{"compound": "cubic Rb₂SiCl₆", "space_group": "#225", "method": "r²SCAN+rVV10", "average Rb Bader charge [e]": 0.87, "average Si Bader charge [e]": 2.87, "average Cl Bader charge [e]": -0.77}
{"compound": "tetragonal LaMg₉Rh₂", "space_group": "#141", "method": "r²SCAN", "E_form [eV per atom]": -0.26}
{"compound": "monoclinic Sr₂Mg₃Si₄", "space_group": "#12", "method": "r²SCAN", "mean atoms-in-molecules (AIM) basin volume for Sr [Å3]": 20.1, "mean atoms-in-molecules (AIM) basin volume for Mg [Å3]": 7.3, "mean atoms-in-molecules (AIM) basin volume for Si [Å3]": 35.6}
{"compound": "AgBiOTe", "space_group": "P4/nmm", "method": "r²SCAN shifted to the HSE06 gap", "RI at 589 nm (polarization ⊥ c)": 4.02, "c-axis refractive index at 589 nm": 4.93}
{"compound": "monoclinic Cs₂KPaS₄", "space_group": "#10", "method": "r²SCAN+rVV10", "pressure coefficient of the band gap dE_g/dP [meV/GPa]": 19.0, "theoretical bandgap volume deformation potential αV [eV]": -0.60, "theoretical dE_g^dir/d ln V [eV]": -0.67, "hydrostatic bulk modulus [GPa]": 31.4}
{"compound": "tetragonal Cu₂SnTe₄", "space_group": "#121", "method": "r²SCAN+rVV10", "Vzz(Te) [×10²¹ V/m²]": 33.6, "EFG asymmetry parameter η at the Te site": 0.18}
{"compound": "Sr3CaBi2O9", "space_group": "P-1", "method": "r²SCAN+SOC", "band gap Eg including spin-orbit coupling (r2SCAN) [eV]": 1.46}
{"compound": "monoclinic CeCdBr₆", "space_group": "#12", "method": "r²SCAN+rVV10", "theoretical energy gap [eV]": 1.21}